With CCSD(T)//ωB97X-D3(BJ), we obtain for the gas-phase electron-impact dissociative ionization SiF + e⁻ → F⁺ + Si + 2e⁻ (remark: not checked against measurements) a thermochemical threshold at 0 K of 23.37 eV.
With CCSD(T)//ωB97X-D3(BJ), we obtain for the reaction SnF(OH)3(g) + e⁻ → SnF(OH)2(g) + OH⁺(g) + 2e⁻ (remark: not checked against measurements) a thermochemical threshold at 0 K of 16.77 eV.
Calculations on the gas-phase dissociative ionization e⁻ + GeF3(NH2) → GeF3 + NH2⁺ + 2 e⁻ with B2GP-PLYP-D3(BJ)//ωB97X-D3(BJ) (remark: not checked against measurements) yield a thermochemical threshold at 0 K of 14.95 eV.
Calculations on the dissociative attachment process e + BF2(OH) → F⁻ + BF(OH) in the gas phase with ωB97M-V//ωB97X-D3(BJ) (remark: not checked against measurements) yield a thermochemical threshold at 0 K of 3.95 eV.
Calculations on the gas-phase dissociative electron attachment e⁻ + GeH2Et2 → GeHEt2⁻ + H with ωB97M-V//ωB97X-D3(BJ) (remark: not checked against measurements) yield a thermochemical threshold at 0 K of 2.23 eV.
Calculations on the gas-phase dissociative electron attachment e⁻ + Rh(C2H4)(CO) → Rh(CO)⁻ + C2H4 with r2SCAN-D4//ωB97X-D3(BJ) (remark: not checked against measurements) yield a thermochemical threshold at 0 K of 0.21 eV.
Calculations on the electron-impact fragmentation of VH2 gas into the cation VH⁺ and the atomic anion H⁻ with PBE0-D3(BJ)//ωB97X-D3(BJ) (remark: not checked against measurements) yield a thermochemical threshold at 0 K of 8.86 eV.
Calculations on the dissociative attachment process e + GaHF → H⁻ + GaF in the gas phase with CCSD(T)//ωB97X-D3(BJ) (remark: not checked against measurements) yield a thermochemical threshold at 0 K of 0.09 eV.
With ωB97M-V//ωB97X-D3(BJ), we obtain for the gas-phase dissociative electron attachment e⁻ + SiF(OEt) → Si(OEt) + F⁻ (remark: not checked against measurements) a thermochemical threshold at 0 K of 3.24 eV.
Calculations on the gas-phase dissociative electron attachment e⁻ + SnHMe2 → SnHMe + CH3⁻ with r2SCAN-D4//ωB97X-D3(BJ) (remark: not checked against measurements) yield a thermochemical threshold at 0 K of 1.80 eV.
Calculations on the gas-phase dissociative ionization e⁻ + SiMeF2 → SiMeF + F⁺ + 2 e⁻ with PBE0-D3(BJ)//ωB97X-D3(BJ) (remark: not checked against measurements) yield a thermochemical threshold at 0 K of 22.64 eV.
With PBE0-D3(BJ)//ωB97X-D3(BJ), we obtain for the gas-phase dissociative electron attachment e⁻ + MoCl4(PMe3) → MoCl3(PMe3)⁻ + Cl (remark: not checked against measurements) a thermochemical threshold at 0 K of 1.28 eV.